Formula  Space group  System  Functional  Remark  Result
Au2CaBaSb2  P-3m1  neutral gold vacancy defect, 24-atom cell, from the pure elements  r2SCAN+D3(BJ)  -  defect formation energy 0.76 eV
NiCo3  I4/mmm  -  EAM (force field)  -  lowest optical phonon at the zone centre (negative if imaginary) 200.3 cm⁻¹
Ni4ZrHf2Si4  Immm  -  r2SCAN+rVV10  -  density of states within about 0.4 eV of the Fermi level 0.341 states/eV per atom
La2Zn2CdGa2  C2/m  -  optB86b-vdW  doubtful: it includes the strain energy of another functional's geometry  energy of formation -0.49 eV per atom